Calculated properties

Sc2Se2Te (Immm) by DFT-LDA -> calculated band gap 0.21 eV
Hg3SnSeTe3 (R3m) by r2SCAN-L -> calculated band gap 0.00 eV
ordered In0.2Al0.8As0.2Sb0.8 (Imm2), fixed GaAl4AsSb4 cell by B3LYP -> calculated band gap 2.10 eV
PbAg2GeS3Se (P2_1) by B1WC -> calculated band gap 1.85 eV
Sr3WSe6 (C2/m) by GGA-PBEsol -> calculated band gap 0.00 eV
Ni3O (P6322), on the lattice of Ni3N by GGA-PBEsol -> calculated band gap 0.00 eV
Hf2VS4Te2 (P3m1) by rev-vdW-DF2 -> calculated band gap 0.00 eV
SiBr4 (C2/c), at 8 GPa by HSE06+D3 -> calculated band gap 5.15 eV
Zn2TlAlCl4 (Cm) by HSE -> calculated band gap 0.00 eV
Nb3MoAl4 (Fmm2) by HSE -> calculated band gap 0.00 eV
Sn2S3Se (P-1) by HSE06@PBE -> calculated band gap 1.81 eV
Al4CN2S (I-42m) by r²SCAN -> calculated band gap 1.28 eV
RuCo3Ag (R3m) by GGA-PBEsol -> calculated band gap 0.00 eV
Ta3Pt (Cmmm), under an applied pressure of 8 GPa by sX-LDA -> calculated band gap 0.00 eV [experiment: Ta3Pt (A15, Pm-3n) at ambient pressure: band gap = 0 eV (a metal, no gap)]
ScRhSnAl4 (P4/mmm), +1% isotropic strain within the (100) plane by r²SCAN -> calculated band gap 0.00 eV
TlI-type SnS, uniaxially strained by +1.6% along [010] by HSEsol -> calculated band gap 0.48 eV [experiment: unstrained SnS (phase not stated): band gap = 1.11 eV (77 K, optical absorption)]
MoS3 (Pnma) by M06-2X -> calculated band gap 3.71 eV
LiCd3Ta2Pd18 (I4mm) by HSE -> calculated band gap 0.00 eV
C10H8Br2Cl2Bi2Pt (P-1) by rVV10 -> calculated band gap 0.00 eV
AgPbSeF (P4/nmm) by r2SCAN+rVV10 -> calculated band gap 1.46 eV
Lu2C2N4O (C2/c), -1% isotropic strain within the (001) plane by HSE12 -> calculated band gap 5.33 eV
weberite-type La3NbO7 (Pnma) by HSE -> calculated band gap 4.48 eV [experiment: La3NbO7 (phase not stated): band gap = 3.9 eV (powder)]
In3AlP2Sb2 (P3m1), +0.5% biaxial strain in the (10-10) plane by LAK -> calculated band gap 0.00 eV
Ag3PSe4 (Pmn2_1), -0.8% isotropic strain within the (100) plane by HSE (remark: doubtful: this method may have relaxed the cell to another structure than the given one) -> calculated band gap 1.41 eV